[r²SCAN with a full core hole] InGaZnO4 in the amorphous phase, O atom (neighbours Ga at 1.86 Å (which has 4 O), Zn at 1.98 Å (4 O), Zn at 2.24 Å (4 O), In at 2.25 Å (5 O); 2.43 Å from the defect) at an O vacancy (charge +2; the missing O was bonded to 2 In, 1 Ga and 1 Zn; nearest metals Ga at 2.1 Å, In at 2.4 Å, Zn at 2.6 Å, In at 2.8 Å and Zn at 3.2 Å), broadened by 1 eV, energy scale aligned to the experimental peak of ZnO (remark: such values missed their lab check; a learned potential made the glass; includes a lasting rearrangement of the glass): onset of the O K-edge absorption (where the cross-section reaches 0.25 Mb) = 532.03 eV, centroid of the O K-edge absorption (over 528 to 548 eV) = 538.28 eV, peak energy of the O K-edge absorption (1st of 3 peaks) = 534.8 eV, peak energy of the O K-edge absorption (2nd of 3 peaks) = 540.9 eV, peak energy of the O K-edge absorption (3rd of 3 peaks) = 544.5 eV